Calculated properties

Q: What does HSE give for monoclinic Sb2Te2O7 in C2/m, monoclinic?
A: The calculated least direct gap is 3.49 eV, the calculated band gap with spin-orbit coupling is 3.41 eV and the calculated least direct gap with spin-orbit coupling is 3.43 eV.

Task: estimate the HSE result for orthorhombic BaPbGeO4 in P2_12_12_1, orthorhombic.
Answer: calculated least direct gap 4.81 eV, calculated band gap with spin-orbit coupling 4.42 eV and calculated least direct gap with spin-orbit coupling 4.44 eV

Q: What does HSE give for monoclinic V3Cl8 in C2/m, monoclinic?
A: The calculated least direct gap is 1.10 eV.

Q: What does r²SCAN give for trigonal KBiTeO6 in P312, trigonal?
A: The calculated least direct gap is 2.22 eV and the calculated band gap with spin-orbit coupling is 2.12 eV.

Task: estimate the HSE result for triclinic C9H10ClN3O in P-1, triclinic.
Answer: calculated least direct gap 4.35 eV and calculated band gap with spin-orbit coupling 4.31 eV

Q: What does HSE give for Co3OF5 in P-1?
A: The calculated least direct gap is 2.65 eV.

Task: estimate the r2SCAN+U+rVV10 result for triclinic KNa2TiCl6 in P1, triclinic.
Answer: calculated least direct gap 1.80 eV

Q: What does HSE give for CsBe2GaF8 in R-3m?
A: The calculated least direct gap is 8.51 eV and the calculated band gap with spin-orbit coupling is 8.33 eV.

Task: estimate the r2SCAN+rVV10 result for rhombohedral Cs5K3Cl8 in R-3m, rhombohedral.
Answer: calculated least direct gap 5.33 eV

Task: estimate the HSE result for tetragonal RbAcF4 in P4/mmm, tetragonal.
Answer: calculated least direct gap 8.58 eV, calculated band gap with spin-orbit coupling 8.30 eV and calculated least direct gap with spin-orbit coupling 8.30 eV

Task: estimate the HSE result for rhombohedral Ag2TeBr6 in R-3, rhombohedral.
Answer: calculated least direct gap 2.93 eV, calculated band gap with spin-orbit coupling 2.52 eV and calculated least direct gap with spin-orbit coupling 2.65 eV

Task: estimate the HSE result for Na4Ru(NO2)6·H2O in C2/c.
Answer: calculated least direct gap 3.92 eV and calculated band gap with spin-orbit coupling 3.89 eV

Q: What does HSE give for triclinic C10H14LiN5O3 in P-1, triclinic?
A: The calculated least direct gap is 5.05 eV and the calculated band gap with spin-orbit coupling is 5.05 eV.

Task: estimate the HSE result for monoclinic YAlSe3 in Pm, monoclinic.
Answer: calculated least direct gap 2.41 eV and calculated band gap with spin-orbit coupling 2.31 eV

Task: estimate the HSE result for monoclinic Cs3LaY2Se6 in C2/m, monoclinic.
Answer: calculated least direct gap 3.08 eV, calculated band gap with spin-orbit coupling 2.58 eV and calculated least direct gap with spin-orbit coupling 3.04 eV

Q: What does HSE give for monoclinic Ba3NCl3 in C2/m, monoclinic?
A: The calculated least direct gap is 2.72 eV and the calculated band gap with spin-orbit coupling is 2.60 eV.

Q: What does HSE give for monoclinic CuTi2O2(PO4)2 in P2_1/c, monoclinic?
A: The calculated least direct gap is 4.10 eV.

Task: estimate the r²SCAN result for monoclinic Fr2TeO2F4 in C2/m, monoclinic.
Answer: calculated least direct gap 3.74 eV, calculated band gap with spin-orbit coupling 3.72 eV and calculated least direct gap with spin-orbit coupling 3.72 eV

Q: What does HSE give for rhombohedral In4B6O15 in R3, rhombohedral?
A: The calculated least direct gap is 5.49 eV and the calculated band gap with spin-orbit coupling is 5.19 eV.

Q: What does r2SCAN+rVV10 give for rhombohedral BaIn2Br6 in R3, rhombohedral?
A: The calculated least direct gap is 2.94 eV.

Task: estimate the HSE result for hexagonal La3NiFeS7 in P6_3, hexagonal.
Answer: calculated least direct gap 2.48 eV

Task: estimate the HSE result for monoclinic Tl2Ag2PtO6 in C2/m, monoclinic.
Answer: calculated least direct gap 1.47 eV, calculated band gap with spin-orbit coupling 1.37 eV and calculated least direct gap with spin-orbit coupling 1.46 eV

Task: estimate the HSE result for Ba2NpTiO6 in Fm-3m.
Answer: calculated least direct gap 2.80 eV

Task: estimate the HSE result for tetragonal FeTaNbO6 in P4_2nm, tetragonal.
Answer: calculated least direct gap 2.18 eV and calculated band gap with spin-orbit coupling 2.12 eV